First-principles data

At the DFT (r2SCAN) level, cubic Ti2Ir (space group Fd-3m) (remark: doubtful: it includes the strain energy of another functional's geometry) shows an enthalpy of formation of -0.71 eV per atom.

At the r²SCAN+rVV10 level, CsInTe (space group Cmcm) (remark: doubtful: it includes the strain energy of another functional's geometry) shows an enthalpy of formation of -0.83 eV per atom.

At the OFR2 level, monoclinic ordered In0.2Al0.4Ga0.4P0.6As0.4 (space group Cm) (remark: doubtful: it includes the strain energy of another functional's geometry) shows an enthalpy of formation of -0.47 eV per atom.

According to PET-OMAD-S (machine-learned potential), monoclinic ordered Cu2Zn0.5Hg0.5SnSe3Te (space group Cm) has an enthalpy of formation of -0.26 eV per atom.

According to DFT (r2SCAN), Ba3Mn2S6 (space group I4/mmm) (spins ferromagnetic) (remark: doubtful: it includes the strain energy of another functional's geometry) has an enthalpy of formation of -1.75 eV per atom.

According to WC, monoclinic AuSnSb (space group C2) (remark: doubtful: it includes the strain energy of another functional's geometry) has an enthalpy of formation of -0.07 eV per atom.

At the PET-OMat-S (machine-learned potential) level, hexagonal GaBr2I (space group P6_3/mmc) shows an enthalpy of formation of -0.47 eV per atom.

At the DFT (PBEsol) level, tetragonal Cs2SnBrI3 (space group I4mm) shows an enthalpy of formation of -1.34 eV per atom.

According to DFT-LDA, cubic CsGaCl3 (space group Pm-3m) (initial space group: Pm-3m) has an enthalpy of formation of -1.59 eV per atom.

At the optB86b-vdW level, Sr3As2 (space group P-3m1) (remark: doubtful: it includes the strain energy of another functional's geometry) shows an enthalpy of formation of -1.15 eV per atom. Measurements on Sr3As2 (phase not stated) find a formation enthalpy of -147.3 kcal/mol (298 K).

According to rev-vdW-DF2, trigonal ordered TiVS0.5Se3.5 (space group P3m1) has an enthalpy of formation of -0.89 eV per atom.

At the hybrid DFT (HSE06) level, monoclinic Bi3AsS3 (space group P2_1/m) shows an enthalpy of formation of -0.21 eV per atom.